{"formula": "amorphous InGaZnO4 (a-InGaZnO4)", "case": "O atom (bonded to 1 In, 1 Ga and 1 Zn; 3.75 Å from the defect) at interstitial H (charge -1; as a hydroxyl; nearest metals Zn at 2.4 Å, Zn at 2.5 Å, Zn at 2.6 Å, In at 2.6 Å and Ga at 2.8 Å)", "xc": "r2SCAN", "remark": "such values missed their lab check; a learned potential made the glass; it may ionize in a larger cell; metals trap two of the electrons, and in HSE06 such forms are almost never as stable as charge +1; the sign means little, as η is near 1", "¹⁷O NMR quadrupolar coupling parameter C_Q [MHz]": -5.10, "quadrupolar asymmetry parameter ηQ": 0.92}